First-principles data

We ran r²SCAN+rVV10 on cubic Ba6ZrS8 (space group Fm-3m) (for T = 600 K) and found that its phonon frequency below which 50% of the heat is carried is 29 cm^-1 and its phonon frequency below which 90% of the heat is carried is 85 cm^-1.
When SrCu2O3 (space group Cmmm) (at 600 K) is calculated with DFT (r2SCAN), the phonon frequency below which 50% of the heat is carried is 77 cm^-1 and the phonon frequency below which 90% of the heat is carried is 258 cm^-1.
We ran r²SCAN+rVV10 on Sn2TeAt2 (space group R-3m) (at 300 K) and found that its phonon frequency below which 50% of the heat is carried is 25 cm^-1 and its phonon frequency below which 90% of the heat is carried is 74 cm^-1.
We ran r²SCAN+rVV10 on rhombohedral CdInSbSe (space group R3m) (for T = 300 K) and found that its phonon frequency below which 50% of the heat is carried is 28 cm^-1 and its phonon frequency below which 90% of the heat is carried is 59 cm^-1.
When cubic La3In5S12 (space group Ia-3d) (for T = 600 K) is calculated with r²SCAN+rVV10, the phonon frequency below which 50% of the heat is carried is 28 cm^-1 and the phonon frequency below which 90% of the heat is carried is 77 cm^-1.
We ran DFT (r2SCAN) on monoclinic Sr2MgMoO6 (space group P21/c) (for T = 600 K) and found that its phonon frequency below which 50% of the heat is carried is 98 cm^-1 and its phonon frequency below which 90% of the heat is carried is 386 cm^-1.
When monoclinic As2Se3 (space group P21/c) (for T = 600 K) is calculated with r²SCAN+rVV10, the phonon frequency below which 50% of the heat is carried is 36 cm^-1 and the phonon frequency below which 90% of the heat is carried is 85 cm^-1.
When ZnCoTeO6 (space group P-31c) (at 300 K) is calculated with r²SCAN+U, the phonon frequency below which 50% of the heat is carried is 70 cm^-1 and the phonon frequency below which 90% of the heat is carried is 208 cm^-1.
When orthorhombic BaLu2O4 (space group Pnma) (for T = 300 K) is calculated with DFT (r2SCAN), the phonon frequency below which 50% of the heat is carried is 60 cm^-1 and the phonon frequency below which 90% of the heat is carried is 136 cm^-1.
We ran DFT (r2SCAN) on weberite-type Gd3NbO7 (space group C2221) (for T = 300 K) and found that its phonon frequency below which 50% of the heat is carried is 53 cm^-1 and its phonon frequency below which 90% of the heat is carried is 219 cm^-1.
When Mn3Ga2O8 (space group C2/m) (at 300 K) is calculated with r²SCAN+U, the phonon frequency below which 50% of the heat is carried is 76 cm^-1 and the phonon frequency below which 90% of the heat is carried is 217 cm^-1.
We ran r²SCAN+U on monoclinic CrWO3 (space group P21/c) (for T = 600 K) and found that its phonon frequency below which 50% of the heat is carried is 66 cm^-1 and its phonon frequency below which 90% of the heat is carried is 133 cm^-1.